{"compound": "Ba4FeTi2O10", "space_group": "Cmce, No. 64", "method": "r²SCAN+U", "nearest-neighbour bond length d(Ti–O) [Å]": 1.80, "nearest-neighbour bond length d(Fe–O) [Å]": 1.87, "nearest-neighbour bond length d(Ba–O) [Å]": 2.66}
{"compound": "Ca5PdPt2", "space_group": "I4/mcm", "method": "DFT (r2SCAN)", "closest Pt–Pt contact distance [Å]": 2.74, "nearest-neighbour bond length d(Ca–Pt) [Å]": 2.94, "nearest-neighbour bond length d(Ca–Pd) [Å]": 3.23}